Calculated properties

Intact adsorbed aniline on SiO2 (amorphous, dried, strained and exposed Si, free OH: 1.4/nm²) (surface coverage 0.69 nm⁻²) was studied in r²SCAN on r²SCAN+rVV10 geometries (remark: one small patch, and a learned potential made the glass; the surface is metastable, as it has a lower form), where its ΔE_vac (adsorbate-covered minus adsorbate-free surface) equals -0.96 eV.
The adsorbed product of the step O-H* + O-Si(SiCl3)Cl2* → (O)2Si(SiCl3)Cl* + HCl (earlier: Si2Cl6 binds at O-H and loses Cl as HCl; SiCl3 = trichlorosilyl) on non-crystalline InGaZnO4 carrying 6.9 OH per nm² of surface (surface coverage 0.86 nm⁻²) was studied in r²SCAN on r²SCAN+rVV10 geometries (remark: one small patch, and a learned potential made the glass; the surface is metastable, as it has a lower form; the product may have lower forms), where its ΔE_vac (adsorbate-covered minus adsorbate-free surface) equals 0.28 eV.
The adsorbed product of the step N-H* + Ir(acac)3 → N-Ir(acac)2* + Hacac on β-Si3N4 (0001) with surface densities of 6.0 nm⁻² for NH2 and 6.0 nm⁻² for NH (surface coverage 0.67 nm⁻²) was studied in r²SCAN on r²SCAN+rVV10 geometries (remark: the product may have lower forms), where its ΔE_vac (adsorbate-covered minus adsorbate-free surface) equals -0.35 eV.
Within r²SCAN on r²SCAN+rVV10 geometries, reacted acetone (turned into C3H7O (with H from the slab, on Si)) on 2×1-reconstructed Si(100) slab with both atoms of every dimer singly H-terminated (surface coverage 0.85 nm⁻²) (remark: other products may be lower) is found to have a ΔE_vac (adsorbate-covered minus adsorbate-free surface) of -0.13 eV.